First-principles data

Formula, Symmetry, Method, Shear modulus [GPa], Elastic modulus [GPa]
Ag3Al5S9, "P1, #1", r²SCAN, 21, 54
Mn5Ge3, P63/mcm, r²SCAN, 62, 155